{"formula": "cubic CaCuGaLa", "sg": "F4̄3m", "xc": "PET-MAD-S 1.6 (machine-learned potential)", "bulk modulus [GPa]": 47}
{"formula": "hexagonal Pt₆VW", "sg": "P6̄m2", "xc": "PET-OMat-S (machine-learned potential)", "bulk modulus [GPa]": 258}